First-principles data

bare TiN(100) compared with a-Si3N4 terminated by 4.3 NH2 and 4.3 NH groups per nm², initial uptake of tricarbonyl(2,3-dimethylbutadiene)ruthenium after the inhibitor pyridine (100 Pa; a full layer wherever it stays), precursor gas at 10 Pa by transition-state theory on optB88-vdW//r2SCAN+rVV10 (no better than guessing on published processes) (remark: r2SCAN+rVV10 missed its lab check on sticking probabilities; first steps on ideal surfaces, not a film's selectivity; one patch of a glass that a learned potential made; the slab has a lower form; this approach missed its lab check on selectivity; uptake on TiN(100) may be too low) -> log10 of the uptake rate on TiN(100) over that on Si3N4 (150 °C) -57.5, log10 of the uptake rate on TiN(100) over that on Si3N4 (250 °C) -47.1, log10 of the uptake rate on TiN(100) over that on Si3N4 (350 °C) -40.0